Calculated properties

Formula	Space group	System	Functional	Remark	Net magnetic moment [μB per atom]	lab value
GdAlH6	R-3m	-	PBEsol+SOC	-	0.9	-
MnO<sub>4</sub>	P2/m	FM ordering	TM	-	0.2	-
CaCoNiPb<sub>2</sub>	P4<sub>2</sub>/mmc	-	v2-sregTM	-	0.3	-
YCrNi<sub>4</sub>	F-43m	-	PBEsol	-	0.9	-
NaNiF<sub>3</sub>	Pm-3m	-	LAK	-	0.0	NaNiF3 (phase not stated): saturation moment per atom = 0.0118 μB (in a saturating field, 77 K, weak ferromagnetic moment of canted antiferromagnet)
Ti<sub>2</sub>NbVO<sub>8</sub>	Pmmm	-	PBEsol	-	0.1	-
MgFeSn	P4/nmm	spins up-down-up-down	PBEsol+SOC	-	0.0	-
MnPtPdNi	P2/m	-	r2SCAN+rVV10	-	1.3	-
Sc<sub>4</sub>ZrFe<sub>5</sub>	P4/mmm	P = 6 GPa	AM05	-	0.3	-
Mg2CoCuO6	R3	on the lattice of Mg2IrCuO6	optPBE-vdW	-	0.3	-
MnNi<sub>5</sub>Ga<sub>6</sub>	Immm	-	r2SCAN	not the ground state; doubtful: it relaxed to a cell whose proportions differ from the given one's by over 8%	0.3	-
Sc<sub>2</sub>V<sub>2</sub>AsP<sub>3</sub>O<sub>16</sub>	Cm	opposite spins on successive (001) layers	TASK	-	0.0	-